Calculated properties

r²SCAN predicts that Cu11O6 (C2/m, No. 12) (remark: the magnetic order is undecided) has a largest atomic moment of 0.20 μB, a magnetisation of 0.00 T, a size of the spin polarisation at Fermi level of 0.0 % and a lead of parallel spins over the best other order of -0.1 meV per magnetic atom. r²SCAN gives CsAu3O4 (C2/m, No. 12) a bulk modulus of 26 GPa.